platinum monosulfide [P42/mmc], -1% uniaxial strain along [100] by rev-vdW-DF2 -> ΔE vs. the undeformed cell 0.873 meV/atom, σ (uniaxial, tension positive) -1.470 GPa
Pt3Te2 [R32] by r2SCAN meta-GGA -> N(E) within ~0.2 eV of EF 0.296 states/eV per atom, directionally averaged bare plasma frequency 3.754 eV, basal-plane Drude plasma energy ħω_p 3.754 eV, free-carrier plasma energy in the c direction 3.753 eV, mean ρ0 × λ over crystal directions 22.39 10⁻¹⁶ Ω m², in-plane ρ0 × λ (⊥ c) 21.76 10⁻¹⁶ Ω m²